First-principles data

Calculations on GaZn2NiSr [P4/mmm] with DFT-r2SCAN yield a magnetisation of 0.025 T and a spin polarisation at Fermi level of 14 %.
Calculations on MgCa3Li2Si2N6 [C2/m] with DFT-HSE06 yield a calculated least direct gap of 3.92 eV and a calculated band gap with spin-orbit coupling of 3.92 eV.
Calculations on In2MgBa [R-3m] with DFT-r2SCAN yield a reflectance (450 nm) of 59 %, a reflectance (550 nm) of 49 %, a reflectance (633 nm) of 56 % and a reflectance (650 nm) of 57 %.
Calculations on TaTi3N4 [Pm-3m] with DFT-r2SCAN yield a nearest neighbours (Ta–N) of 2.14 Å and a nearest neighbours (Ti–N) of 2.14 Å.
With DFT-r2SCAN, we obtain for Ni17Ca2 [R-3m] a site moments (Ca) of -0.07 μB.
Calculations on Al8Cr4Gd [I4/mmm] with DFT-r2SCAN yield a volume of 16 Å³/atom.
With DFT-r2SCAN, we obtain for PdCo2V2 [P4/mbm] a largest spin moment within a sphere of 0.70 μB, a mean spin splitting in the top 1 eV of filled states of 0.046 eV, a mean spin splitting in the bottom 1 eV of empty states of 0.048 eV, a largest spin polarisation of a current of 22 % and a best other order less best altermagnet of -0.7 meV per magnetic atom.
Calculations on CaK4F6 [R-3c] with r2SCAN shifted to the HSE06 gap yield an onset of direct absorption at 1 per μm of 8.42 eV, a calculated onset above band gap of 0.02 eV, an onset of direct absorption at 10 per μm of 9.27 eV, a direct absorption at 589 nm of 0.00 per μm and an efficiency of an ideal solar cell 0.5 μm thick by direct absorption of 0.0 %.
With DFT-r2SCAN, we obtain for Mg2BaCsF7 [P4/mmm] an electron density of states mass of 0.55 m_e, an effective density of conduction states at 300 K of 1e+19 per cm³, a distance to the next conduction band of 0.18 eV, a hole mass of 7.0 m_e, a hole density of states mass of 17 m_e and an effective density of valence states at 300 K of 1.7e+21 per cm³.
With DFT-r2SCAN, we obtain for Ta2Co3Ge [P63/mmc] a mean Bader charge (Ta) of 1.05 e, a mean Bader charge (Co) of -0.55 e and a mean Bader charge (Ge) of -0.46 e.
With r2SCAN+rVV10 shifted to the HSE06 gap, we obtain for C13H14N4O3S [P-1] an onset of direct absorption at 1 per μm of 4.16 eV, a calculated onset above band gap of 0.02 eV, an onset of direct absorption at 10 per μm of 4.24 eV, a direct absorption at 589 nm of 0.00 per μm and an efficiency of an ideal solar cell 0.5 μm thick by direct absorption of 0.0 %.
Calculations on MnMgTe2 [R3m] with r2SCAN+rVV10 yield a bulk modulus of 41 GPa.
With r2SCAN+rVV10, we obtain for C10H10Cl4CuN2S [P-1] an electron mass (at 2° from [110]) of 35 m_e.
With DFT-r2SCAN, we obtain for Cu5Ga [C2/m] a mean Bader charge (Cu) of -0.05 e and a mean Bader charge (Ga) of 0.26 e.
With r2SCAN+U+rVV10, we obtain for FeC4O4Br2 [C2] a nearest neighbours (C–O) of 1.13 Å, a nearest neighbours (Fe–C) of 1.81 Å and a nearest neighbours (Fe–Br) of 2.47 Å.
With DFT-r2SCAN, we obtain for pyrochlore Ti2Yb2O7 an effective density of valence states at 300 K of 1.4e+20 per cm³, a distance to the next valence band of its spin of 0.00 eV and a distance to the valence top of the other spin of 0.22 eV.